{"compound": "tetragonal Hf₄AlP", "space_group": "I422, tetragonal", "method": "r2SCAN", "near-Fermi-level density of states (DOS, window half-width ≈ 0.2 eV) [states/eV per atom]": 0.355}
{"compound": "Mg3Zr4", "space_group": "P63/m", "system": "neutral Zr vacancy (next to 3 Mg and 9 Zr), 28-atom cell", "method": "optB88-vdW", "near-Fermi-level density of states (DOS, window half-width ≈ 0.4 eV) [states/eV per atom]": 0.973}
{"compound": "ScPt", "system": "film, in (110) orientation,, about 14 Å thick, with iridium in place of the outermost platinum", "method": "GAM", "near-Fermi-level density of states (DOS, window half-width ≈ 0.2 eV) [states/eV per atom]": 0.654}
{"compound": "tetragonal RhPd₈", "space_group": "I4/mmm, tetragonal", "system": "(110) facet, thickness t = 5.8 Å", "method": "HSE06", "remark": "doubtful", "near-Fermi-level density of states (DOS, window half-width ≈ 0.2 eV) [states/eV per atom]": 0.805}
{"compound": "monoclinic SrCuCrS₃", "space_group": "P2₁/m, monoclinic", "system": "neutral Sr vacancy defect (Vac_{Sr}), relative to the pure elements, supercell of 24 atoms", "method": "PBEsol", "E_f [eV]": 4.3}
{"compound": "hexagonal ZrCoC", "space_group": "P6̄2m, hexagonal", "system": "(101̄0) facet, thickness t = 10.3 Å", "method": "HSE12s", "near-Fermi-level density of states (DOS, window half-width ≈ 0.2 eV) [states/eV per atom]": 0.219, "spin polarization near the Fermi level [%]": 10.48, "maximum local spin moment [μ_B]": 2.212}
{"compound": "monoclinic Sr₂ZnGeN", "space_group": "P2₁/m, monoclinic", "system": "(010) facet, thickness t = 5.6 Å", "method": "r2SCAN", "surface energy per unit area [J/m²]": 0.9}
{"compound": "tetragonal MgCd₄S₃Te₂", "space_group": "I4̄m2, tetragonal", "system": "(100) facet, thickness t = 6.5 Å", "method": "r2SCAN+D3(BJ)-ATM", "E_vac − E_CBM [eV]": 3.9}
{"compound": "orthorhombic W₂TiMoSi₄", "space_group": "Pmm2, orthorhombic", "system": "As incorporated on the Si sublattice (As_{Si}) (next to 4 Mo, 6 Si and 2 W), 1 in every 16 substituted", "method": "HSE06", "near-Fermi-level density of states (DOS, window half-width ≈ 0.4 eV) [states/eV per atom]": 0.346}
{"compound": "hexagonal Zr₂TiAl₃", "space_group": "P6₃/mmc, hexagonal", "method": "r2SCAN", "near-Fermi-level density of states (DOS, window half-width ≈ 0.4 eV) [states/eV per atom]": 0.864}
{"compound": "RuB2", "space_group": "Pmmn", "method": "r2SCAN", "near-Fermi-level density of states (DOS, window half-width ≈ 0.4 eV) [states/eV per atom]": 0.231}
{"compound": "tetragonal Ti₄MoC₄", "space_group": "I4/m, tetragonal", "method": "MACE-MPA-0 (machine-learned potential)", "volume [Å³/atom]": 11}
{"compound": "SrRhNiGa2", "space_group": "I-4m2", "system": "Pt substituting for Rh, 1 in 5", "method": "r2SCAN", "a-axis lattice constant [Å]": 4.137, "unit cell dimension c [Å]": 10.91, "average distance from the impurity site to the 4 nearest atoms [Å]": 2.463, "ΔV_atom/V_atom [%]": 0.123}
{"compound": "triclinic Sn₂Ge₅", "space_group": "P1, triclinic", "system": "neutral Sn vacancy defect (Vac_{Sn}) (site 1 of 4), calculated in a cell of 28 atoms", "method": "r2SCAN+SOC", "near-Fermi-level density of states (DOS, window half-width ≈ 0.4 eV) [states/eV per atom]": 0.227}
{"compound": "InSe3", "space_group": "P1", "method": "mTASK", "calculated bandgap [eV]": 1.8}
{"compound": "tetragonal Zr₄CuNi", "space_group": "I422, tetragonal", "method": "HISS", "calculated bandgap [eV]": 0.0}
{"compound": "trigonal Sr₃Ta₂TiO₉", "space_group": "P3̄m1, trigonal", "system": "neutral Ti-on-Sr antisite defect (Ti_{Sr}) (site 2 of 2), calculated in a cell of 45 atoms", "method": "MS-PBEl", "near-Fermi-level density of states (DOS, window half-width ≈ 0.4 eV) [states/eV per atom]": 0.258}
{"compound": "rhombohedral MnIn₂SnO₆", "space_group": "R3̄, rhombohedral", "system": "neutral Sn-on-In antisite defect (Sn_{In}), calculated in a cell of 30 atoms", "method": "PBEsol+DMFT", "remark": "not the ground state", "largest long-lived d-shell local moment in the paramagnetic state [μ_B]": 4.841, "instantaneous d-shell moment (maximum over sites) [μ_B]": 4.857}
{"compound": "bcc gold", "system": "substitutional As (As_{Au}), 1 in every 32 substituted", "method": "r2SCAN", "remark": "doubtful: it includes the strain energy of another functional's geometry", "ΔE_sub [eV]": 1.0}
{"compound": "hexagonal BaMgAu", "space_group": "P6̄2m, hexagonal", "system": "(101̄0) facet, thickness t = 7.0 Å", "method": "HSE06", "calculated bandgap [eV]": 0.0}
{"compound": "hexagonal V₂RhC", "space_group": "P6₃/mmc, hexagonal", "method": "PBEsol", "single-crystal elastic constant C33 [GPa]": 484.0, "single-crystal elastic constant C44 [GPa]": 88.99, "polycrystalline Poisson's ratio ν (Hill average)": 0.306, "polycrystalline longitudinal sound velocity [km s⁻¹]": 7.207, "isotropic aggregate V_S [km s⁻¹]": 3.808, "θ_D^el [K]": 567.1}
{"compound": "monoclinic cobalt phosphorus trisulfide", "space_group": "C2/m, monoclinic", "system": "2D form, 2 layers thick", "method": "rev-vdW-DF2", "cleavage energy E_cl [J/m²]": 0.0}
{"compound": "TiPd", "system": "film, in (010) orientation,, ≈11-Å-thick layer with the outermost Pd substituted by Au, indices in the ordered crystal's lattice basis", "method": "HISS", "calculated bandgap [eV]": 0.0}
{"compound": "orthorhombic HfTi₂GeO₈", "space_group": "Immm, orthorhombic", "system": "(010) facet, thickness t = 9.7 Å", "method": "r2SCAN+D3(BJ)-ATM", "E_vac − E_CBM [eV]": 5.7}
{"compound": "trigonal CsScMnBr₆", "space_group": "P312, trigonal", "system": "(112̄0) facet, thickness t = 10.2 Å", "method": "HSE06", "maximum local spin moment [μ_B]": 4.659}
{"compound": "orthorhombic MnFe₂Co₃", "space_group": "Cmmm, orthorhombic", "system": "(100) facet, thickness t = 8.3 Å", "method": "HSE06", "work function [eV]": 3.4}
{"compound": "Ga2Al3N2P3", "space_group": "P1", "method": "r2SCAN+rVV10", "calculated maximum bandgap in the neighbourhood of the Fermi energy [eV]": 0.319, "calculated highest occupied to lowest unoccupied eigenvalue gap [eV]": 0.319}
{"compound": "orthorhombic CuSbSnS₄", "space_group": "Imma, orthorhombic", "method": "r2SCAN", "a-axis lattice constant [Å]": 7.511, "b-axis lattice constant [Å]": 7.676, "unit cell dimension c [Å]": 10.60}
{"compound": "orthorhombic KNa₄I₅", "space_group": "Immm, orthorhombic", "system": "(100) facet, thickness t = 6.9 Å", "method": "HSE12", "E_vac − E_CBM [eV]": 2.0}
{"compound": "tetragonal In₂GaAl₂Sb₅", "space_group": "I4̄m2, tetragonal", "system": "(100) facet, thickness t = 4.5 Å", "method": "r2SCAN", "E_vac − E_CBM [eV]": 3.9}
{"compound": "triclinic Pt₇Cu₄", "space_group": "P1̄, triclinic", "system": "(010) facet, thickness t = 13.8 Å", "method": "r2SCAN", "near-Fermi-level density of states (DOS, window half-width ≈ 0.2 eV) [states/eV per atom]": 0.937}
{"compound": "monoclinic Sn₂Ge₃STe₄", "space_group": "Cm, monoclinic", "method": "PBEsol", "volume [Å³/atom]": 27}